Simulation summary

4H-silicon carbide in P6_3mc, magnesium-on-silicon substitution (MgSi), 4H polytype, charge -1, spin 1/2, on the quasi-cubic site of Si, about Cs symmetry, nucleus: C with 4 Si at 1.87 to 1.90 Å, 5.92 Å from the atom with the most spin, mean of 2 alike | r²SCAN on HSE06 geometries (remark: in a test radical the isotropic part was over 25% off the all-electron value) | isotropic ¹³C hyperfine coupling a: 4.47 MHz | axial ¹³C hyperfine coupling b (A∥ = a + 2b): 3.03 MHz
amorphous InGaZnO4 of low density (5.24 g/cm³), O atom (bonded to 2 In and 2 Zn; 3.72 Å from the defect) at interstitial H (charge +1; as a hydroxyl; nearest metals Ga at 2.4 Å, Zn at 2.5 Å, In at 2.9 Å, Zn at 2.9 Å and Zn at 3.0 Å) | HSE06 on r²SCAN geometries (remark: such values missed their lab check; a learned potential made the glass; includes a lasting rearrangement of the glass) | quadrupole coupling C_Q of ¹⁷O: 1.52 MHz
polar Pca2₁ phase of Hf0.5Zr0.5O2 with 18.8 cat.% Ce, unstressed, a single quasi-random Hf13Zr13Ce6O64 supercell, uniform P reversal in which polar and spacer layers trade places | r²SCAN+rVV10 (remark: this method missed its lab check; real films switch at far lower fields) | intrinsic coercive field from the path's steepest slope (forward): 7.0 MV/cm | intrinsic coercive field from the path's steepest slope (backward): 7.2 MV/cm
cubic Ta (tantalum) in Im-3m, silicon diffusing interstitially | r2SCAN (remark: this method missed its lab check) | energy of the highest saddle above the substitutional guest: 3.26 eV
non-crystalline Ga-Zn oxide of metal composition Ga:Zn = 1:1, O atom (bonded to 3 Ga; 3.08 Å from the defect) at an O vacancy holding two H (charge 0; as two H on metals; the missing O was bonded to 2 Ga and 1 Zn; nearest metals Ga at 1.8 Å, Zn at 1.9 Å, Ga at 2.2 Å, Zn at 3.2 Å and Ga at 3.2 Å) | r2SCAN (remark: such values missed their lab check; a learned potential made the glass) | quadrupole coupling C_Q of ¹⁷O: 5.69 MHz | field-gradient asymmetry η: 0.35
wurtzite AlN with B on 16.7% of the cation sites, with the dopants confined to every second basal plane, stress-free, Al40B8N48 cell | HSE06 on r²SCAN+rVV10 geometries (remark: this method missed its lab check) | calculated band gap (counting any defect levels): 4.94 eV
Si(110), with one H on each top Si atom, reaction Si-H* + BuSH → Si-SBu* + H2 (BuSH = butanethiol), 1.25 nm² cell | r²SCAN+rVV10 (remark: not checked against measurements) | reaction energy (from the separated reactants to the adsorbed products): -0.74 eV | reaction energy (from the separated reactants to the separated products): -0.70 eV | desorption energy of the gaseous product: 0.04 eV
gas-phase ion-pair formation e⁻ + MeCH=NH → CH2CHNH⁺ (rearranged) + H⁻ + e⁻, parent molecule: ethanimine | r²SCAN-D4//ωB97X-D3(BJ) (remark: not checked against measurements) | thermochemical threshold energy at 0 K: 11.35 eV
gaseous PFBr2⁺, doublet, cation of: dibromofluorophosphine | ωB97X-D3(BJ) | harmonic wavenumber (mode 1 of 6 in ascending order): 130 cm-1 | harmonic wavenumber (mode 2 of 6 in ascending order): 240 cm-1 | harmonic wavenumber (mode 3 of 6 in ascending order): 273 cm-1 | harmonic wavenumber (mode 4 of 6 in ascending order): 422 cm-1 | harmonic wavenumber (mode 5 of 6 in ascending order): 567 cm-1 | harmonic wavenumber (mode 6 of 6 in ascending order): 980 cm-1
free-standing (112) slab of tetragonal (P42/nmc) HfO2 with 8 cation layers, indices based on a 3.6 × 3.6 × 5.2 Å unit cell, 1×2 in-plane supercell, no adsorbates | r²SCAN+rVV10 (remark: not checked against measurements; it may have no barrier to the lower form; only metastable; the k-mesh can miss a band edge) | ionisation energy (mean of both faces): 6.34 eV | electron affinity (mean of both faces): 2.22 eV | calculated band gap (counting any surface states): 4.12 eV
reaction Ru(C2H5)Cp(CO)2* → Ru(C2H4)Cp(CO)2* + H* on Ru(0001) precovered with 3.1 C2H5 per nm², lateral cell area: 1.59 nm² | harmonic transition-state theory on RPBE//rev-vdW-DF2 (remark: the barrier may be too high, as the path starts above the reactants' lowest state; may be too fast, as any rise to the separated fragments isn't counted) | log10 of the reaction probability per collision from the gas (300 °C, if the layer doesn't block it): -19.3
CH3CHO adsorbed on Al-terminated RuAl(100) | rev-vdW-DF2 (remark: this method missed its lab check) | adsorption energy (negative if bound): -1.68 eV | formation energy (against CH4(g), H2O(g) and H2(g)): 0.87 eV
clean AlN(10-10), band of the N-N stretch of NH bonded to Al and N (mixed with the skeletal bend at Al bonded to four N; one mode per cell) at the reacting site after the step N2H4(g) → N2H3* + H* (at two bonded surface atoms (bare Al and bare N)), 1.2 nm² cell | PBEsol (remark: not checked against measurements; the product may have lower forms; rough, from few k-points) | infrared intensity (per cell, summed over both in-plane directions): 6.5 km/mol
aqueous [CoF3(H2O)3]⁻, octahedral, quartet | ωB97M-V/SMD//B3LYP-D4 with 12 explicit outer waters | total intrinsic atomic orbital charge on the outer waters: -0.26 e
the reaction cyclo[CH(SiI2)CHCHCHCH]* → cyclo[CH(SiI)CHCHCHCH]* + I* on Si-terminated TaSi2(10-12) | rev-vdW-DF2 (remark: the surface itself rearranges) | Si-I distance in the transition state (breaking bond): 3.06 Å | magnitude of the transition state's imaginary frequency (rigid slab): 32 cm-1 | net Bader charge on the adsorbate in the transition state: -1.74 e | zero-point correction to the forward barrier: -0.01 eV
the reaction CH3C(N)(O)N* → CH3C(O)N* + N* on Cu(111) | optB88-vdW//rev-vdW-DF2 (remark: the same calculation in rev-vdW-DF2 missed its lab check) | activation barrier from the adsorbed reactant: 0.15 eV
MoCl4⁺ + H + 2e⁻ channel in electron ionization of gaseous MoHCl4 | PBE0-D3(BJ)//ωB97X-D3(BJ) (remark: not checked against measurements) | thermochemical threshold energy at 0 K: 10.03 eV
amorphous SiO2 with 4.1 OH per nm², reaction [C4H10O2Si]H* + MoO2Cl2 → [C4H10O2Si]MoO2Cl* + HCl at a full inhibitor layer of butyltrihydroxysilane (bound by Si(nBu)(OH)3 + H* → SiC4H11O2* + H2O; 2.8 per nm²), less one molecule per cell,, 1.45 nm² cell | HSE06-D3(BJ)//r²SCAN+rVV10 (remark: not checked against measurements; one patch of a glass that a learned potential made; the slab has a lower form) | reaction energy (from the separated reactants to the adsorbed products): -0.79 eV
SiBCN (amorphous, 8 at% H, model formula Si28B24N54C8H10), reaction Si-N + HF → Si-F + H-N of one molecule with one Si-N bond, average of 3 typical bonds | rev-vdW-DF2 on r²SCAN+rVV10 geometries (remark: the same calculation in r2SCAN+rVV10 missed its lab check on reaction energies; the glass is a bond-switching model; this glass's gap and easiest reactions may be those of defects; many such bonds gave no path; at some sites the attacked bond doesn't fully break) | reaction energy (from the free gas and the empty glass, negative if favourable): -0.09 eV
gas-phase reaction GeCl(NMe2)3 → Ge(NMe2)3 + Cl | a collision-limit estimate on ωB97M(2)//PBE0-D3(BJ) (remark: not checked against measurements) | log10 of an upper bound on the high-pressure rate constant in s⁻¹ (200 °C): -29.1 | log10 of an upper bound on the high-pressure rate constant in s⁻¹ (300 °C): -21.1 | log10 of an upper bound on the high-pressure rate constant in s⁻¹ (400 °C): -15.4
anatase polymorph of TiO2 doped substitutionally with 1 N (for O) and interstitially with 1 H per 8 formula units, configuration: lowest energy found, stress: zero, space group: Cm, axes: ideal anatase with a ≤ b | LDA (remark: not checked against measurements) | lattice constant a: 3.732 Å | lattice constant b: 3.756 Å | lattice constant c: 9.489 Å | volume per formula unit: 33.25 Å³ | largest deviation of a cell angle from 90°: 0.5 degrees
the aqueous cleavage of the Si-Si bond of Si(OSiH3)2(SiH3)-SiH3 (a cluster model of silicon under its native oxide) by water, 3 further explicit waters, in pure water, an alternative to the lowest path found, associative path | LC-ωPBE-D3(BJ)/SMD//B3LYP-D4 (remark: this method missed its lab check) | Gibbs energy barrier at 25 °C (largest rise from the reactants or any minimum reached first): 105.5 kJ/mol
CH adlayer on the Si-terminated CoSi2(111) surface, lateral cell area: 1.12 nm² | rev-vdW-DF2 (remark: the surface itself rearranges; lies above a mixture of thinner and denser layers in rev-vdW-DF2) | work function (3.6 per nm²): 4.58 eV | mean Bader charge per adsorbate (3.6 per nm²): -1.50 e | work function (5.4 per nm²): 4.50 eV | mean Bader charge per adsorbate (5.4 per nm²): -1.52 e
layered hexagonal (held flat) GaN with Zn on 25% of the cation sites and Zr on 25% of the cation sites, stress-free, one quasi-random Ga24Zn12Zr12N48 cell | PBEsol (remark: not checked against measurements) | energy relative to the wurtzite phase: 174.6 meV per formula unit
wurtzite ZnO with Li on 8.33% of the cation sites and In on 8.33% of the cation sites, stress-free, one quasi-random Zn40Li4In4O48 cell | LDA (remark: not checked against measurements; the gap is narrow, which makes responses unsure) | electromechanical coupling kt²: 8.2 %
fcc iridium, substitutional tantalum impurity (TaIr) | RPBE (remark: the same calculation in PBEsol missed its lab check) | isotropic principal value of the elastic dipole (positive if it expands the crystal): 6.2 eV
wurtzite Ga0.75Sc0.25N with B on 12.5% of the cation sites, stress-free, one quasi-random Ga30Sc12B6N48 cell | PBEsol (remark: not checked against measurements) | longitudinal sound speed along c at open circuit: 7.25 km/s
the (10-11) twin boundary in WC-type TaN | RPBE (remark: not checked against measurements) | work of separation: 4.04 J/m²
interstitial C at the Σ7 (321)[-111] symmetric tilt grain boundary in CsCl-type NiAl, one solute per 0.92 nm² of boundary area | r2SCAN (remark: not checked against measurements) | segregation energy from an interstitial site in bulk NiAl (negative if bound) (most stable site): -1.83 eV
isolated Ag adatom on Ag(111) biaxially compressed by 1.5% | PBEsol (remark: the same calculation in r2SCAN+rVV10 missed its lab check on metal adatoms) | adsorption energy from the free atom (negative if bound): -2.299 eV
zincblende indium phosphide in F-43m, missing indium atom (VIn), charge -1, spin 1, about C2v symmetry | HSE06 (remark: a lower, rearranged state exists; the ground state is unsure) | net spin on all the In atoms: 0.08 electrons | net spin on all the P atoms: 1.92 electrons
the reaction CH3C(CH2)CH3* → CH3C(CH2)CH2* + H* on Mo(111) | RPBE//rev-vdW-DF2 (remark: not checked against measurements) | reaction energy (each species adsorbed separately): -0.40 eV